Calculated properties

α-cristobalite SiO2 [P41212] / HSE06@PBE / theoretical energy band gap: 7.43 eV [measured: SiO2 (amorphous): band gap = 9.1 eV]
fluorite-type CuAl2 [Fm-3m, No. 225] / vdW-DF-cx / formation enthalpy: -0.17 eV atom⁻¹ [measured: CuAl2 (θ, I4/mcm): formation enthalpy = -40.2 kJ/mol]
GaIn2As3 [I-4m2, No. 119] / LDA / compression modulus: 64 GPa
Ag3AsSe3 [R3c, No. 161], -1% biaxial strain parallel to (0001) / r2SCAN+D4 / theoretical energy band gap: 0.95 eV